## triclinic Li2VF5·H2O (space group P-1)
r2SCAN+U results
valence band effective density of states Nv at 300 K: 1.2e+21 cm^-3
spacing between the uppermost valence band and the next one of like spin: 0.01 eV

## rhombohedral Cs3Np3ZrS8 (space group R-3m)
r2SCAN+rVV10 results
valence band effective density of states Nv at 300 K: 4.6e+19 cm^-3
spacing between the uppermost valence band and the next one of like spin: 0.00 eV
splitting between the highest spin-up and highest spin-down valence states: 2.18 eV

## rhombohedral Ra2MnB6O12 (space group R-3)
r2SCAN+U results
valence band effective density of states Nv at 300 K: 4e+20 cm^-3
spacing between the uppermost valence band and the next one of like spin: 0.03 eV
splitting between the highest spin-up and highest spin-down valence states: 1.67 eV

## trigonal LiAgUCl6 (space group P-31c)
r2SCAN+U results
valence band effective density of states Nv at 300 K: 4e+20 cm^-3
spacing between the uppermost valence band and the next one of like spin: 0.00 eV
splitting between the highest spin-up and highest spin-down valence states: 0.50 eV

## rhombohedral CaPuO4 (space group R-3m)
DFT-r2SCAN results
valence band effective density of states Nv at 300 K: 3.4e+19 cm^-3
spacing between the uppermost valence band and the next one of like spin: 0.91 eV
splitting between the highest spin-up and highest spin-down valence states: 1.08 eV

## Tl2UPu2S6 (space group C2/m)
r2SCAN+rVV10 results
valence band effective density of states Nv at 300 K: 8.9e+19 cm^-3
spacing between the uppermost valence band and the next one of like spin: 0.35 eV
splitting between the highest spin-up and highest spin-down valence states: 1.47 eV

## rhombohedral K2PtNp3O12 (space group R-3m)
DFT-r2SCAN results
valence band effective density of states Nv at 300 K: 5.2e+19 cm^-3
spacing between the uppermost valence band and the next one of like spin: 0.05 eV
splitting between the highest spin-up and highest spin-down valence states: 0.02 eV

## Na2LiMoCl6 (space group R3)
r2SCAN+U results
valence band effective density of states Nv at 300 K: 1.6e+20 cm^-3
spacing between the uppermost valence band and the next one of like spin: 0.09 eV
splitting between the highest spin-up and highest spin-down valence states: 1.02 eV